Calculated properties

We ran r²SCAN with HSE06 band edges on Bi on the In site in Al3InAs4 (#215) (an ordered alloy) and found that its highest stable charge state is 2 e and its lowest charge state that is stable is 0.00 e.